DFT results

Compound & Symmetry & Case & Theory & Remark & Result \\
\hline
FeGa₇Al₂₄N₃₂ & Cm & - & hybrid DFT (HSE06) & - & computed band gap 3.77 eV \\
Cu₂BeGeSe₄ & I4̄2m & - & the study of doping limits (r²SCAN, against HSE06's band edges) & - & n-type doping limit below the conduction-band bottom 0.40 eV; p-type doping limit above the valence-band top -0.10 eV \\
Sc₂ZnN & Cmcm & compare: mixture & DFT (LDA) & - & computed band gap in LDA 0.00 eV \\
6H-SiC & P63mc & Fe on Si's site & the study of a defect (r²SCAN, against HSE06's band edges) & - & defect's formation energy in mid-gap, under the growth that favours it 3.28 eV; defect's formation energy in mid-gap on its cheapest site, under the growth that favours it 3.27 eV \\
Lu2Fe2Ge2C & C2/m & - & DFT (r2SCAN) & - & volume 15.7 Å³/atom \\
HfSiAs & P4/nmm & - & DFT (r2SCAN) & - & energy of formation -0.75 eV/atom \\
AgCd2InS4 & Cm & - & hybrid DFT (HSE06) & - & computed least direct gap 1.26 eV; density 4.74 g/cm³; energy above competing phases 24 meV/atom \\
Sr₅Ga₆O₁₄ & Cmc2₁ & - & DFT (r2SCAN) & - & energy of formation -2.56 eV/atom \\
Sc₃TlB(110) slab & Pm3̄m & - & DFT (PBEsol) & - & surface energy 1.58 J/m2 \\
Ba₃IrIn & P2₁/c & - & r²SCAN+rVV10 & - & energy of formation -0.32 eV/atom \\
ScTi₂PtN & I4/mcm & neutral nitrogen-site vacancy (VN), nitrogen chemical potential at its upper limit & DFT (r2SCAN) & - & defect formation energy 4.88 eV \\
NaB₃ & P4/mbm & silicon dopant on a boron site (SiB) & the study of a defect (r²SCAN, against HSE06's band edges) & - & defect's formation energy in mid-gap, under the growth that favours it 1.85 eV; defect's formation energy in mid-gap on its cheapest site, under the growth that favours it 1.85 eV \\
Ta3AlC & Cmcm & - & DFT (PBEsol) & - & bulk modulus 217 GPa \\
Hf₁₅NbC₈N₈ & P1 & - & DFT (r2SCAN) & - & shear modulus 196 GPa; Young's modulus 472 GPa \\
Zr₃₀(CN₂)N₃₄ & Cm & non-spin-polarized & DFT (r2SCAN) & - & density 6.33 g/cm³; cohesive energy 6.97 eV/atom; states at Fermi level 0.238 per eV per atom \\
ZrTi₂(202̄1) slab & P6/mmm & - & r²SCAN+rVV10 & - & surface energy 2.16 J/m2 \\
La₂Ni₃Ir & R3̄m & - & DFT (r2SCAN) & - & density 10.57 g/cm³; energy above competing phases 20 meV/atom; cohesive energy 5.25 eV/atom; states at Fermi level 0.71 per eV per atom \\
Zr₂AlC MAX phase(101̄0) slab & - & - & DFT (r2SCAN) & - & work function 3.39 eV \\
BaCaI₄ & P2/c & - & r²SCAN+rVV10 & - & energy of formation -1.93 eV/atom \\
Li2CdSiTe4 & I-42m & - & r²SCAN+rVV10 & with most of the surface rearranged & share of the equilibrium shape on {001} 15.5 % \\
Bi8Ge7TcTe20 & P1 & - & r²SCAN+rVV10 & - & volume 31.0 Å³/atom \\
LaPS & Pnma & - & a calculation of effective masses (r²SCAN on HSE06's structure, without spin-orbit coupling) & - & distance from the electrons' edge to the other spin's 0.00 eV; electrons' distance to the next band at their edge 0.63 eV; holes' least distance to the next band, among the states near their edge 0.00 eV; hole mass in the lightest direction 1.28 mₑ; hole mass in the heaviest direction 11.73 mₑ; distance from the holes' edge to the other spin's 0.00 eV \\
BaGa2SiSe6 & P1 & - & the study of doping limits (r²SCAN, against HSE06's band edges) & - & n-type doping limit below the conduction-band bottom 1.143 eV; p-type doping limit above the valence-band top 0.84 eV \\
rhombohedral germanium monotelluride & - & - & hybrid DFT (HSE06) & - & computed least direct gap 1.09 eV \\
δ-NiIn & Pm-3m & - & DFT (r2SCAN) & - & density 9.54 g/cm³; energy above competing phases 106 meV/atom; cohesive energy 3.64 eV/atom; states at Fermi level 0.43 per eV per atom \\
PrIrSn₂ & Immm & - & DFT (r2SCAN) & - & energy of formation -0.75 eV/atom \\
Cs₂WF₇ & Pnma & - & r²SCAN+U & - & density 4.77 g/cm³; energy above competing phases -30 meV/atom \\
NaTl₃Se₄ & P4/mcc & - & r²SCAN+rVV10 & - & shear modulus 14 GPa; Young's modulus 36 GPa \\
Zr₈SnSi₇ & P1̄ & - & DFT (r2SCAN) & - & shear modulus 88 GPa; Young's modulus 219 GPa \\
antiperovskite Ca₃SnO & Pm3̄m & - & r²SCAN+rVV10 & - & density 3.83 g/cm³; cohesive energy 4.44 eV/atom \\
Sr₂ZnP₂ & Cmc2₁ & - & hybrid DFT (HSE06) & - & computed band gap 1.54 eV \\
AgCu16Mg8Ge7Te32 & I-42m & - & r²SCAN+rVV10 & - & net moment 0.00 μB/atom \\